We ran r2SCAN with HSE06 band edges on N_{O} in CuGaOS [P21/c, no. 14] and found that its trap level E_t − E_v (0/1-) is 0.13 eV and its trap depth E_c − E_t (0/1-) is 1.21 eV.
We ran r2SCAN+rVV10 with HSE06 band edges on Pm_{Pb} in beta-PbO (remark: 4f levels left out) and found that its trap level E_t − E_v (1+/0) is 2.95 eV and its trap depth E_c − E_t (1+/0) is 0.01 eV.
When the Si_{La}–Zr_{La} complex in hexagonal La2O3 is calculated with HSE06 (remark: the host may rearrange around Si_La–Zr_La(-2)), the metastable trap level E_t − E_v (1-/2-) is 4.68 eV and the metastable trap depth E_c − E_t (1-/2-) is 0.63 eV.
When a random substitutional alloy of Cu2HgSnTeS3 [I-42m, no. 121] is calculated with r2SCAN+rVV10, the average Cu–Te bond length is 2.57 Å, the average Cu–S bond length is 2.30 Å, the average Hg–Te bond length is 2.77 Å, the average Hg–S bond length is 2.59 Å, the average Sn–Te bond length is 2.73 Å and the average Sn–S bond length is 2.46 Å.
We ran r2SCAN on the DyMo6S8 (01-12) surface [R-3, no. 148] (terminated by S over a half layer of S and Mo) and found that its average surface stress (f_xx + f_yy)/2 (positive in tension) is 1.0 N/m.
We ran PBE0 on the Al_{Zr}–Ga_{Hf} complex in ordered Hf0.5Zr0.5O2 [Pc, no. 7] (alloy with ordered site occupancy) (remark: some electrons of Al_Zr–Ga_Hf(-4) may be the host's own; the host may rearrange around Al_Zr–Ga_Hf(-4); some electrons of Ga_Hf(-3) may be the host's own; the host may rearrange around Ga_Hf(-3)) and found that its pairing energy ((Al_{Zr}-Ga_{Hf})′′′′ formed from Al_{Zr}′ + Ga_{Hf}′′′, energy cost of separating the pair) is -0.06 eV.
When Pr2(HPO3)3·H2O [P21/c, no. 14] is calculated with r2SCAN (remark: 4f levels left out), the ΔE_hull is 29 meV/atom and the D_calc is 3.71 g/cm3.
We ran r2SCAN on the TiW3 (001) surface [Immm, no. 71] (terminated by W over W and, on the other side, terminated by TiW over W) and found that its average surface formation energy is 3.18 J/m² and its average tensile surface stress (τ_11 + τ_22)/2 is 3.9 N/m.
When the YAlSi2 (0001) surface [P-3m1, no. 164] (terminated by Al over Si) is calculated with r2SCAN, the surface formation energy is 0.8 J/m².
We ran r2SCAN+rVV10 with HSE06 band edges on F on S's site in ZrS2 [R-3m] (site 6c at 0 0 0.21) and found that its trap level E_t − E_v (1+/0) is 1.62 eV and its trap depth E_c − E_t (1+/0) is 0.02 eV.
We ran r2SCAN with HSE06 band edges on F_{i} in AlF3 [Cmcm, no. 63] and found that its trap level E_t − E_v (1+/0) is 0.54 eV, its trap depth E_c − E_t (1+/0) is 9.71 eV, its trap level E_t − E_v (0/1-) is 5.78 eV and its trap depth E_c − E_t (0/1-) is 4.47 eV.
We ran r2SCAN with HSE06 band edges on P on Zn's site in chalcopyrite ZnGeP2 [I-42d] and found that its free-to-bound emission linewidth at 300 K (hole capture in charge state 0) is 0.35 eV.